Computed values

## SnGeBi4Se8, Pb substitutional on Bi (PbBi) (site 3 of 4) in a sheet, doped with 25% lead
r2SCAN results
lattice constant a: 4.084 Å
lattice constant b: 7.128 Å
height between the outermost atoms: 10.78 Å
mean distance from the doped site to its 6 nearest neighbours: 3.091 Å
change in area per atom: -0.255 %

## cubic AlF3 (aluminum fluoride) [Pm-3m]
r2SCAN results
lattice constant a: 3.592 Å

## tetragonal Ga2PSb [P-4m2], Si substitutional on P (SiP), 1 in every 8 substituted
PBE results
lattice constant a: 4.134 Å
lattice constant c: 5.905 Å
mean distance from the doped site to its 4 nearest neighbours: 2.446 Å
change in volume per atom: 0.139 %

## WTi3O8 [Cmmm], Hf substituting for Ti (site 1 of 2), 1 in 6
PBEsol results
lattice constant a: 6.584 Å
lattice constant b: 6.696 Å
lattice constant c: 5.911 Å
mean distance from the doped site to its 6 nearest neighbours: 2.064 Å
change in volume per atom: 2.207 %

## Mg3H4O5 [P-3m1], Bi substituting for Mg (site 1 of 2), 1 in 12
r2SCAN+D3(BJ) results
lattice constant a: 3.150 Å
lattice constant c: 12.07 Å
change in volume per atom: 7.975 %

## hexagonal CaCuP (calcium copper phosphide) [P6_3/mmc], Mg substitutional on Cu (MgCu), 1 in every 8 substituted
r2SCAN results
lattice constant a: 4.035 Å
lattice constant c: 8.031 Å
mean distance from the doped site to its 3 nearest neighbours: 2.415 Å
change in volume per atom: 2.709 %

## rock-salt YN [Fm-3m], Zr substitutional on Y (ZrY), doped with 25% zirconium
r2SCAN results
lattice constant a: 4.806 Å
mean distance from the doped site to its 6 nearest neighbours: 2.403 Å
change in volume per atom: -5.421 %

## tetragonal LaIrSi3 (lanthanum iridium silicide) [I4mm], Ge substitutional on Si (GeSi) (5-fold site), 1 in every 15 substituted
r2SCAN results
lattice constant a: 4.296 Å
lattice constant c: 9.897 Å
mean distance from the doped site to its 5 nearest neighbours: 2.638 Å
change in volume per atom: 0.671 %